compound & symmetry & case & functional & remark & result \\
\hline
AuInTe$_{2}$ & Pccm, orthorhombic & two-dimensional (2D) nanosheet, 4 layers thick & TASK & - & electron affinity χ 4.04 eV \\
YbMnSb$_{2}$ & P4/nmm, tetragonal & neutral Sb vacancy (V$_\text{Sb}$) (8-fold site), pure-element reservoirs, 32-atom supercell & DFT-PBEsol & doubtful & ΔE$_{f}$ 1.28 eV \\
Li$_{2}$PbF$_{6}$ (lithium hexafluoroplumbate) & P$\bar{3}$1m, trigonal & - & DFT-r2SCAN & - & computed E$_{gap}$ 3.79 eV \\
Mg6Ir2Ag & P-3m1 & (11-20) surface, 9.1 Å film & r2SCAN+SOC & doubtful: it includes the strain energy of another functional's geometry & surface energy 1.12 J m⁻² \\